- CsMgSb (P213): r2SCAN meta-GGA mass per unit volume 3.86 g/cm3, energy above the convex hull of competing phases 158 meV/atom, cohesive energy E_c 2.24 eV/atom